Zn3BeTe4 (I-42m, #121), point defect V_{Zn}, crystallographic site 2a located at 0, 0, 0 | r2SCAN+rVV10 with HSE06 band edges | transition level above valence band (0/-1) 0.18 eV | transition level below conduction band (0/-1) 2.60 eV | transition level above valence band (-1/-2) 0.51 eV | transition level below conduction band (-1/-2) 2.27 eV
GaAl2N3 (Cm, #8), point defect V_{Ga}, crystallographic site 2a located at 0.33, 0, 0.66 | r2SCAN with HSE06 band edges | transition level above valence band (0/-1) 1.98 eV | transition level below conduction band (0/-1) 2.70 eV | transition level above valence band (-2/-3) 3.12 eV | transition level below conduction band (-2/-3) 1.57 eV